{"formula": "vacant oxygen site to which H and F have been added near the boundary between an amorphous SiO2 film and the underlying amorphous InGaZnO4 (model #2)", "case": "a-SiO2 side of interface 1, d = 0.4 Å", "xc": "r²SCAN", "remark": "one site in one model; one charge is only metastable; includes a wider rearrangement of the stack; its depth differs with its charge; the same calculation in HSE06 missed its lab check", "(+2/0) charge transition level above the a-InGaZnO4 VBM [eV]": 2.21}
{"formula": "O vacancy with added NH near the a-Al2O3/a-InGaZnO4 interface", "case": "a-Al2O3 side of interface 1, d = 5.1 Å", "xc": "HISS", "remark": "one site in one model; the same calculation in HSE06 missed its lab check", "(+2/0) charge transition level above the a-InGaZnO4 VBM [eV]": 1.63}